{"formula": "bare NiSi(010), in the setting Pnma, whose b is the shortest axis", "case": "surface Si atom (bonded to 4 Ni and Si, and to I of the adsorbate; level with the adsorbate-free surface's top heavy atom) beside intact adsorbed SiI4, coverage 0.89 per nm²", "xc": "r²SCAN+rVV10", "remark": "the thin slab distorts; the surface is metastable, as it has a lower form; partly dissociated, with a bond stretched by over 18%; at best metastable, as a reacted form is lower", "shortest bond length Si-Ni [Å]": 2.25, "longest bond length Si-Ni [Å]": 2.42, "bond length Si-Si [Å]": 2.43, "bond length Si-I (to the adsorbate) [Å]": 2.72}